First-principles data

[r2SCAN+rVV10] Ca4Mg[B4O6(OH)6](CO3)2 [C2/m]: energy above the convex hull = 32 meV per atom, cohesive energy (E_coh) = 5.67 eV atom⁻¹, mass density = 2.82 g/cc; vs measured: density 2.77 g/cm³ (borcarite, measured specific gravity)
[HSE06 hybrid DFT] orthorhombic BaIrO2 [Cmcm, #63]: computed E_g = 0.0 eV
[r2SCAN meta-GGA] monoclinic Rb2Nb3F9 [C2/m, #12]: cell volume per atom = 18 Å3/atom
[r2SCAN meta-GGA] tetragonal HfPd12Al3 [P4/mmm, #123]: cell volume per atom = 15 Å3/atom
[r2SCAN shifted to the HSE06 gap] monoclinic Na3CrNp2S6 [C2/m, #12]: refractive index at 589 nm in a direction 3° from the b axis = 1.54, refractive index at 589 nm in a direction 5° from the a axis = 1.83, 589 nm index of refraction with vibration direction nearly normal to (001) = 2.26
[r2SCAN+U] monoclinic MgMoF5 [C2/c, #15]: Mg–F nearest-neighbor distance = 1.91 Å, Mo–F nearest-neighbor distance = 2.04 Å
[r2SCAN meta-GGA] NaTlIn2Br4 [P2/m]: r2SCAN band gap before spin-orbit correction = 1.55 eV
[r2SCAN meta-GGA] Sc3Rh2Sn [P4/mmm]: intensity reflection coefficient at 450 nm = 44 %, intensity reflection coefficient at 550 nm = 49 %, intensity reflection coefficient at 633 nm = 53 %, intensity reflection coefficient at 650 nm = 53 %
[r2SCAN meta-GGA] BaSi [Cmcm]: intensity reflection coefficient at 450 nm = 43 %, intensity reflection coefficient at 550 nm = 42 %, intensity reflection coefficient at 633 nm = 37 %, intensity reflection coefficient at 650 nm = 36 %
[r2SCAN meta-GGA] orthorhombic Sc2Ni2Ge [Immm, #71]: Im ε_inter at ħω = 0.5 eV = 30, Im ε_inter at ħω = 0.75 eV = 39, Im ε_inter at ħω = 1 eV = 24, Im ε_inter at ħω = 1.25 eV = 22, Im ε_inter at ħω = 1.5 eV = 22, Im ε_inter at ħω = 2 eV = 17
[r2SCAN meta-GGA] hexagonal Ba5Ga2Al3Pb [P-6m2, #187]: small-sphere absorption in water over the 400–700 nm range = 14 μm²/μm³, small-sphere absorption in water over the 700–1350 nm range = 4.5 μm²/μm³
[r2SCAN meta-GGA] monoclinic HfMoSb4 [Cm, #8]: Mo–Sb nearest-neighbor distance = 2.80 Å, minimum Sb–Sb interatomic distance = 2.83 Å, Hf–Sb nearest-neighbor distance = 2.94 Å
[r2SCAN+rVV10] triclinic C20H28N4NiO14 [P-1, #2]: average volume of nitrogen atoms by Bader partitioning = 15.6 Å3, average volume of hydrogen atoms by Bader partitioning = 3.4 Å3, average volume of nickel atoms by Bader partitioning = 8.9 Å3, average volume of carbon atoms by Bader partitioning = 8.8 Å3, average volume of oxygen atoms by Bader partitioning = 16.4 Å3
[r2SCAN meta-GGA] monoclinic Na2Tl(CO3)(PO4) [P21/m, #11]: main component V_zz of the EFG tensor at Na = 0.84 ×10²¹ V/m², η_Q(Na) = 0.78, Na quadrupolar coupling constant C_Q (absolute value) = 2.12 MHz, highest Na NQR frequency = 1.16 MHz, main component V_zz of the EFG tensor at Tl = 7.88 ×10²¹ V/m², η_Q(Tl) = 0.81
[r2SCAN meta-GGA] tetragonal Ca2ScPt3Ge4 [P-4m2, #115]: Im ε_inter at ħω = 0.5 eV = 64, Im ε_inter at ħω = 0.75 eV = 38, Im ε_inter at ħω = 1 eV = 26, Im ε_inter at ħω = 1.25 eV = 19, Im ε_inter at ħω = 1.5 eV = 12, Im ε_inter at ħω = 2 eV = 16
[r2SCAN+U] Bi2MnFeO6 [P1]: main component V_zz of the EFG tensor at Mn = -3.17 ×10²¹ V/m², η_Q(Mn) = 0.79, Mn quadrupolar coupling constant C_Q (absolute value) = 25.3 MHz, highest Mn NQR frequency = 6.93 MHz, main component V_zz of the EFG tensor at Fe = -3.13 ×10²¹ V/m², η_Q(Fe) = 0.72